DFT (r2SCAN) gives Ba2PtGa3 (Fmmm) a mean Bader basin volume (Ba) of 28.8 Å³, a mean Bader basin volume (Pt) of 32.1 Å³ and a mean Bader basin volume (Ga) of 25.9 Å³.
DFT (r2SCAN) predicts that Zr3CoNiRhAl3 (P-6) has a mean Bader basin volume (Zr) of 14.2 Å³, a mean Bader basin volume (Co) of 20.4 Å³, a mean Bader basin volume (Ni) of 24.4 Å³, a mean Bader basin volume (Rh) of 25.7 Å³ and a mean Bader basin volume (Al) of 11.0 Å³.
DFT (r2SCAN) gives RaCaGdBiO6 (C2/c) a mean Bader basin volume (Ra) of 25.0 Å³, a mean Bader basin volume (Ca) of 13.7 Å³, a mean Bader basin volume (Gd) of 14.3 Å³, a mean Bader basin volume (Bi) of 12.5 Å³ and a mean Bader basin volume (O) of 15.1 Å³.
r²SCAN+rVV10 gives C26H36N2O12Zn3 (P-1) a mean Bader basin volume (N) of 13.8 Å³, a mean Bader basin volume (H) of 6.5 Å³, a mean Bader basin volume (Zn) of 10.1 Å³, a mean Bader basin volume (C) of 8.9 Å³ and a mean Bader basin volume (O) of 15.9 Å³.
DFT (r2SCAN) gives Mn2Pd5Pt (Pbam) a mean Bader basin volume (Mn) of 10.6 Å³, a mean Bader basin volume (Pd) of 15.9 Å³ and a mean Bader basin volume (Pt) of 18.2 Å³.
r²SCAN+rVV10 gives IrSbXeF12 (Cc) a mean Bader basin volume (Ir) of 10.9 Å³, a mean Bader basin volume (Sb) of 8.3 Å³, a mean Bader basin volume (Xe) of 32.1 Å³ and a mean Bader basin volume (F) of 14.7 Å³.
DFT (r2SCAN) gives Hf2Pd3 (C2/m) a mean Bader basin volume (Hf) of 13.9 Å³ and a mean Bader basin volume (Pd) of 19.8 Å³.
DFT (r2SCAN) predicts that antiperovskite Mn3NiN has a mean Bader basin volume (Mn) of 11.1 Å³, a mean Bader basin volume (Ni) of 15.9 Å³ and a mean Bader basin volume (N) of 9.1 Å³.
DFT (r2SCAN) predicts that Am2(CN2)Cl2 (C2/m) has a mean Bader basin volume (Am) of 22.8 Å³, a mean Bader basin volume (C) of 6.4 Å³, a mean Bader basin volume (N) of 16.0 Å³ and a mean Bader basin volume (Cl) of 29.4 Å³.
r²SCAN+rVV10 gives Fr2NaAmBr6 (Fm-3m) a mean Bader basin volume (Fr) of 45.5 Å³, a mean Bader basin volume (Na) of 8.9 Å³, a mean Bader basin volume (Am) of 20.2 Å³ and a mean Bader basin volume (Br) of 41.2 Å³.
DFT (r2SCAN) gives CrRh6Zn5 (Cmmm) a mean Bader basin volume (Cr) of 9.6 Å³, a mean Bader basin volume (Rh) of 16.3 Å³ and a mean Bader basin volume (Zn) of 10.5 Å³.
r²SCAN+rVV10 predicts that CaFeP (P4/nmm) has a mean Bader basin volume (Ca) of 13.8 Å³, a mean Bader basin volume (Fe) of 12.6 Å³ and a mean Bader basin volume (P) of 26.4 Å³.
DFT (r2SCAN) gives Na2Sb2(C2O4)F6 (C2/c) a mean Bader basin volume (Na) of 8.4 Å³, a mean Bader basin volume (Sb) of 18.4 Å³, a mean Bader basin volume (C) of 5.2 Å³, a mean Bader basin volume (O) of 16.0 Å³ and a mean Bader basin volume (F) of 15.6 Å³.
DFT (r2SCAN) gives Ba3AuZn3 (C2/m) a mean Bader basin volume (Ba) of 32.5 Å³, a mean Bader basin volume (Au) of 31.6 Å³ and a mean Bader basin volume (Zn) of 30.4 Å³.
DFT (r2SCAN) gives Ti2RuCu (P4/mmm) a mean Bader basin volume (Ti) of 10.0 Å³, a mean Bader basin volume (Ru) of 21.3 Å³ and a mean Bader basin volume (Cu) of 16.1 Å³.
DFT (r2SCAN) gives Ba3AgAu (P-1) a mean Bader basin volume (Ba) of 40.5 Å³, a mean Bader basin volume (Ag) of 40.0 Å³ and a mean Bader basin volume (Au) of 46.9 Å³.
DFT (r2SCAN) gives UFeB4 (Pbam) a mean Bader basin volume (U) of 16.3 Å³, a mean Bader basin volume (Fe) of 9.5 Å³ and a mean Bader basin volume (B) of 7.9 Å³.
DFT (r2SCAN) gives Ca2YTaN4 (P2/m) a mean Bader basin volume (Ca) of 11.8 Å³, a mean Bader basin volume (Y) of 12.2 Å³, a mean Bader basin volume (Ta) of 10.6 Å³ and a mean Bader basin volume (N) of 15.1 Å³.
DFT (r2SCAN) gives Sr8Ga16S31 (P1) a mean Bader basin volume (Sr) of 19.6 Å³, a mean Bader basin volume (Ga) of 13.3 Å³ and a mean Bader basin volume (S) of 30.1 Å³.
DFT (r2SCAN) gives CoTi2Te4 (C2/m) a mean Bader basin volume (Co) of 13.2 Å³, a mean Bader basin volume (Ti) of 11.4 Å³ and a mean Bader basin volume (Te) of 32.6 Å³.
r²SCAN+rVV10 gives RbTl4I5 (Immm) a mean Bader basin volume (Rb) of 29.4 Å³, a mean Bader basin volume (Tl) of 34.2 Å³ and a mean Bader basin volume (I) of 53.1 Å³.
DFT (r2SCAN) predicts that ScPd (Pnma) has a mean Bader basin volume (Sc) of 11.4 Å³ and a mean Bader basin volume (Pd) of 25.6 Å³.
r²SCAN+rVV10 predicts that C10H9I3N2 (P-1) has a mean Bader basin volume (C) of 10.8 Å³, a mean Bader basin volume (H) of 5.5 Å³, a mean Bader basin volume (N) of 15.3 Å³ and a mean Bader basin volume (I) of 46.3 Å³.
r²SCAN+rVV10 predicts that C16H14N4O4 (P21/c) has a mean Bader basin volume (C) of 9.2 Å³, a mean Bader basin volume (H) of 5.3 Å³, a mean Bader basin volume (O) of 17.7 Å³ and a mean Bader basin volume (N) of 17.7 Å³.